Within GGA-PBEsol, HfHgTe2 (space group R-3m) is found to have a N(E) within ~0.2 eV of EF of 0.215 states/eV per atom and a Fermi velocity averaged over the Fermi surface of 5.468 10⁵ m/s.
Pb3Si2C3 (space group Fmm2) was studied in HISS, where its calculated energy gap equals 0.00 eV.
Within GGA-PBEsol, RaBi2O6 (space group P-31m) is found to have a Debye temperature (elastic) of 251.3 K.
Within r2SCAN+rVV10, RbK2ReO4 (space group I-4) (remark: doubtful) is found to have a direction-averaged hole mass mh (harmonic mean) of 4.617 m0.
BaPb2V6O18 (space group C2) was studied in HSE (remark: without LO-TO splitting), where its highest phonon wavenumber at q = 0 (without LO–TO splitting) equals 1022 cm⁻¹.
CdGa3 (space group P4/mmm) was studied in r²SCAN (remark: doubtful), where its average nearest-neighbor distance equals 3.000 Å.
Within r²SCAN, Na3Sr3AsSb2 (space group P-62m) (lattice fixed to that of Na3Ba3AsSb2) is found to have a calculated direct gap Eg,dir of 1.233 eV.
Within HSE, Mn2CoIn (space group F-43m) (remark: not the ground state) is found to have a N(E) within ~0.2 eV of EF of 0.521 states/eV per atom, a degree of spin polarisation around EF of -58.95 % and a largest atomic spin magnetic moment of 4.380 Bohr magnetons.